Simulation summary

Task: estimate the LDA (VWN) result for Bi4Te4SO in P2/m, #10 (remark: doubtful: it includes the strain energy of another functional's geometry).
Answer: energy of mixing from Bi2Te2S and Bi2Te2O in the R-3m structure 21.32 meV/atom